PET-OMat-S (machine-learned potential) predicts that orthorhombic ordered GdNiSi2.5Ge0.5 in Amm2 (remark: without LO-TO splitting) has a highest optical phonon frequency at Γ of 379 cm⁻¹.
PBEsol+DMFT gives Hf5Mo in Cmmm a long-time d-shell moment in the paramagnet (maximum over sites) of 0.118 μ_B, a largest instantaneous d-electron local moment of 1.697 μ_B and a quasiparticle mass enhancement factor m*/mb of 1.022.
GGA-PBEsol gives monoclinic Ge2SnS2Se in Cm a lattice parameter a of 6.762 Å, a cell length b of 3.898 Å, a cell parameter along the c axis of 9.830 Å, a density ρ of 5.218 g cm⁻³, a mean distance to the closest neighbouring atom of 2.657 Å and an avg. distance from Se to its 3 NNs of 2.677 Å.
WC gives Li2PbGeSe4 in I-42m a calculated energy band gap of 1.39 eV.
r²SCAN gives ZnAu2Sn in Fm-3m (on the lattice of MgAu2Sn) a mean distance to the closest neighbouring atom of 2.931 Å and a mean Zn-site bond distance (CN = 8) of 2.931 Å.
MS-B86bl gives Hf3PtSe8 in P-3m1 (+0.8% biaxial strain in the (0001) plane) a calculated energy band gap of 0.36 eV.
MS-PBEl predicts that hexagonal NbIrCo in P6_3/mmc (uniaxial strain ε = +1.2% along [11-20]) has an average volume per atom of 13.7 Å^3/atom.
rVV10 predicts that hexagonal ordered BCl1.5I1.5 in P-6 has a modulus of rigidity (Hill average) of 3.61 GPa, a Young's modulus E in the Hill approximation of 9.44 GPa, an elastic tensor component C11 of 16.28 GPa, an elastic tensor component C12 of 2.41 GPa and an elastic tensor component C13 of 6.30 GPa.